Computed values

Q: What does DD-PBE0 on r2SCAN geometries give for an interstitial Fe atom in organosilicate glass (SiCOH) with a single methyl group per Si (charge -1, Fermi level at mid-gap, mean over cells' lowest sites) (remark: not checked against measurements; the glass is a bond-switching model)?
A: The E$_{sol}$ vs. isolated Fe atom is 2.46 eV.

Task: estimate the r2SCAN result for C-site Bi in tantalum carbide (Ta$_2$C) [P-3m1, trigonal] (rich limits set by the pure elements or spontaneous vacancies, ignoring other compounds) (remark: not checked against measurements).
Answer: defect formation energy of dissolved Bi, Ta-rich chemical potentials, bulk Bi reference 9.19 eV and defect formation energy of dissolved Bi, C-rich chemical potentials, bulk Bi reference 11.39 eV

Q: What does PBEsol on r2SCAN geometries give for Ta-site Zn in titanium tantalum nitride (TiTaN$_2$) [I4$_1$/amd, tetragonal] (an ordered alloy) (remark: not checked against measurements)?
A: The solution energy of Zn relative to bulk Zn and bulk Ta is 2.50 eV.

Q: What does RPBE on r2SCAN geometries give for Mo-site Cu in molybdenum silicide (Mo$_3$Si) [Pm-3n, cubic] (rich limits set by the pure elements or spontaneous vacancies, ignoring other compounds) (remark: not checked against measurements)?
A: The defect formation energy of dissolved Cu, Mo-rich chemical potentials, bulk Cu reference is 1.83 eV and the defect formation energy of dissolved Cu, Si-rich chemical potentials, bulk Cu reference is 1.42 eV.

Q: What does HSE06 on r2SCAN geometries give for Ni_i in amorphous ZrSiO$_4$ (charge +2, Fermi level at mid-gap, mean over cells' lowest sites) (remark: not checked against measurements; a learned potential made the glass)?
A: The E$_{sol}$ vs. isolated Ni atom is -4.21 eV.

Q: What does r2SCAN give for F bound to the Ru vacancy in RuTi intermetallic [Pm-3m, cubic] (F next to 1 Ru and 4 Ti, including the vacancy's formation, F taken from F2 gas, removed Ru referred to the pure element) (remark: not checked against measurements)?
A: The heat of solution without zero-point correction is -0.06 eV and the ZPE-corrected solution energy is -0.04 eV.

Q: What does HSE06 on r2SCAN geometries give for a single Mn atom inserted into an amorphous SiCN:H network with 39 at.% H (charge 0, mean over cells' lowest sites) (remark: not checked against measurements; the glass is a bond-switching model; the glass settled further in some cells)?
A: The E$_{sol}$ vs. isolated Mn atom is -1.65 eV.

Task: estimate the optB86b-vdW on r2SCAN geometries result for Ti-site Sn in titanium nitride (TiN) [Fm-3m, cubic] (rich limits set by the pure elements or spontaneous vacancies, ignoring other compounds) (remark: not checked against measurements).
Answer: defect formation energy of dissolved Sn, Ti-rich chemical potentials, bulk Sn reference 5.98 eV and defect formation energy of dissolved Sn, N-rich chemical potentials, bulk Sn reference 3.47 eV

Q: What does PBEsol on r2SCAN geometries give for Mo-site Cr in molybdenum silicide (MoSi$_2$) [I4/mmm, tetragonal] (remark: not checked against measurements; may not be converged with the cell's size)?
A: The solution energy of Cr relative to bulk Cr and bulk Mo is 0.63 eV.

Q: What does r2SCAN give for an interstitial Ir atom in densified a-SiO$_2$ (charge 0, mean over cells' lowest sites) (remark: not checked against measurements; the glass is a bond-switching model)?
A: The insertion energy relative to bulk Ir is 4.77 eV and the E$_{sol}$ vs. isolated Ir atom is -2.34 eV.

Task: estimate the DD-PBE0 on r2SCAN geometries result for an additional Ge atom in phosphosilicate glass (PSG) containing one P atom for every eight Si atoms (charge +1, Fermi level at mid-gap, mean over cells' lowest sites) (remark: not checked against measurements; the glass is a bond-switching model; the glass settled further in some cells).
Answer: E$_{sol}$ vs. isolated Ge atom -1.70 eV

Task: estimate the PBEsol on rescaled r2SCAN geometries result for S at an interstitial site in vanadium silicide (VSi$_2$) [P6$_2$22, hexagonal] (most stable site, S next to 4 Si and 4 V, S taken from S2 gas) (remark: not checked against measurements).
Answer: heat of solution without zero-point correction 4.26 eV and solution energy with zero-point vibrational energy (ZPVE) evaluated at the r2SCAN level 4.30 eV